Cs₂RbKS₂ [P4̄m2, tetragonal]
functional: r2SCAN meta-GGA
remark: doubtful
orientationally averaged effective hole mass (harmonic average): 2.398 m0

K2ZnSnSeTe3 [Cm]
functional: vdW-DF2
V/N: 39 Å^3/atom

indium sesquioxide [C2/m, monoclinic]
functional: DD-PBE0
calculated E_gap: 2.4 eV
measured: In2O3 (bixbyite): band gap 2.9 eV (direct, dipole-forbidden)

Nb₃Co₂Cu [P3̄m1, trigonal], uniaxially strained by +2% along [112̄0], zero transverse strain
functional: DFT (PBEsol)
remark: without LO-TO splitting
highest-frequency Γ mode without LO–TO splitting: 255 cm^-1

Cs₂SeN₂ [R3̄m, rhombohedral]
functional: DD-RSH-CAM
calculated E_gap: 2.9 eV

beta-zirconium monosilicide
functional: DFT-LDA
calculated E_gap: 0.0 eV
measured: ZrSi (B27, Pnma): band gap 0 eV (metallic, no gap)

Li₄AgCl₅ [R3̄m, rhombohedral]
functional: r2SCAN meta-GGA
formation enthalpy: -1.8 eV per atom

BaHg₂ [Imma, orthorhombic], with the lattice vectors of BaIn₂
functional: MN15-L
N(E) within ~0.2 eV of EF: 0.769 states/eV per atom

Ti3RhAl3Sn2 [P-62m]
functional: DFT (PBEsol)
remark: doubtful
basal-plane ρe-ph at 300 K: 193.4 μΩ·cm
c-axis electron-phonon resistivity at 300 K: 359.7 μΩ·cm
EPC constant λ: 1.782
electronic mean free path ℓ at 300 K: 1.019 nm

CaIn₄Bi₂ [C2/m, monoclinic]
functional: PET-OMAD-S (machine-learned potential)
V/N: 27 Å^3/atom

Sc₄C₂SbTe [P6̄m2, hexagonal]
functional: SevenNet-0 (machine-learned potential)
remark: without LO-TO splitting
highest-frequency Γ mode without LO–TO splitting: 429 cm^-1

Zn2Cd2SSe2Te [P1]
functional: DFT (PBEsol)
formation enthalpy: -0.6 eV per atom

MgCd2SSe2 [P3m1]
functional: DFT-LDA
formation enthalpy: -0.8 eV per atom

Cu₂HgSiSSe₃ [Cm, monoclinic]
functional: r2SCAN meta-GGA
effective mass of electrons: 0.09 m0

TlCu₃S₂ [P3̄m1, trigonal]
functional: PET-OMAD-S (machine-learned potential)
V/N: 22 Å^3/atom

Mg₄ZnCd₃Hg₄ [P4̄3m, cubic]
functional: r2SCAN+SOC
formation enthalpy: 0.0 eV per atom